formula  space group  case  theory  result
MgZn₂Ge₃  Cmmm  -  GGA-PBEsol  density of states within about 0.2 eV of the Fermi level 0.367 states/eV per atom
SrScNiAs2  I-4m2  -  HSE  density of states within about 0.2 eV of the Fermi level 0.528 states/eV per atom
Sr₂Mg₂SiGe  P4mm  -  SCAN  density of states within about 0.2 eV of the Fermi level 0.052 states/eV per atom
CaPtN  P4₂/mmc  +4.5% (110) biaxial strain, out-of-plane dimension fixed  r²SCAN+SOC  density of states within about 0.2 eV of the Fermi level 0.319 states/eV per atom; energy relative to the unstrained cell 44.45 meV/atom; mean in-plane stress, positive in tension 8.538 GPa
Ti₃S₃Se₂Te  R3  uniaxial [0001] strain of +3.6%, laterally clamped  HSE06+D3(BJ)  density of states within about 0.2 eV of the Fermi level 0.155 states/eV per atom; energy relative to the unstrained cell 4.228 meV/atom; uniaxial stress, positive in tension 1.722 GPa
NbTa₂VC₂  Pm  -  GGA-PBEsol  density of states within about 0.2 eV of the Fermi level 0.377 states/eV per atom; shear modulus (Hill average) 116.4 GPa; Young's modulus (Hill average) 301.6 GPa; Drude plasma energy (mean over directions) 2.896 eV; resistivity times mean free path, ρλ (mean over directions) 22.95 10⁻¹⁶ Ω m²; Poisson's ratio (Hill average) 0.296
CoGaSn  F4̄3m  -  r²SCAN  density of states within about 0.2 eV of the Fermi level 0.640 states/eV per atom; mean Fermi velocity 6.291 10⁵ m/s; Drude plasma energy (mean over directions) 6.383 eV; resistivity times mean free path, ρλ (mean over directions) 7.968 10⁻¹⁶ Ω m²
Ba₂TaSnO₆  P4/mmm  under uniaxial strain of +0.75% in the [110] direction  HSE  density of states within about 0.2 eV of the Fermi level 0.076 states/eV per atom; energy relative to the unstrained cell 0.555 meV/atom; uniaxial stress, positive in tension 1.627 GPa